Computed values

According to r2SCAN+rVV10, AlSc₃O₆ [R3] has a mean electron effective mass of 2.37 electron masses. At the MGGAC level, Ag2LaYSe4 [P2/m] (remark: doubtful) shows a mean electron effective mass of 0.92 electron masses.